- H-covered Ge(111) with one adatom bound to each topmost Ge, etch step (*Ge)GeF3 + HF(g) + H2O(g) → *GeH + GeF4(g) + H2O(g) (HF breaking the last Ge-Ge back bond, with H2O as the proton's relay; once the site has reacted with 2 HF), simulation cell of 1.25 nm²: r²SCAN+rVV10 (remark: may include the relief of strain in an etched pit; other bonds change too; the product probably lies well above its usual form) newly formed Ge–H bond distance in the product state 1.81 angstrom